Pt2Ni (I4/mmm), (001) surface, 16.5 Å film; HSEsol; net magnetic moment μ: 0.6 μB per atom
Ru$_3$Co$_2$Ni$_2$ (Cm), (010) face, 3.9 Å thick film; HISS (remark: doubtful: the run may have ended in a false, metastable or unconverged electronic or spin state); net magnetic moment μ: 1.5 μB per atom
MgCoSn (P4/nmm); PBEsol; net magnetic moment μ: 0.0 μB per atom
ZnCoTe$_2$O$_6$ (P2$_1$/c); PBEsol; net magnetic moment μ: 0.3 μB per atom